Rb4IBr3F4 [Amm2] by r²SCAN → harmonic average of the effective mass of holes over crystal directions 1.799 m_0, highest Gamma-point phonon wavenumber of the calculated cell 280.8 1/cm, alloy formation enthalpy from the I4/mmm parent compounds RbBrF and RbIF -5.378 meV per atom
triclinic Sb4O7 [P-1] by r2SCAN+D3(BJ)-ATM → harmonic average of the effective mass of holes over crystal directions 1.740 m_0
AlInF4 [C2/c] by r²SCAN (remark: doubtful) → harmonic average of the effective mass of holes over crystal directions 1.185 m_0
monoclinic In4BAsP2Sb2 [Cm] by r²SCAN (remark: doubtful: the gap is so narrow that the bands may be inverted) → harmonic average of the effective mass of holes over crystal directions 0.055 m_0